Compound; Space group; Case; Method; Remark; Solute-vacancy binding energy (positive if they attract) [eV]
Ru2Al3; I4/mmm; Ca migration by the vacancy mechanism, on Ru's site, paired with a vacancy of Ru; RPBE on r2SCAN geometries; not checked against measurements; 1.31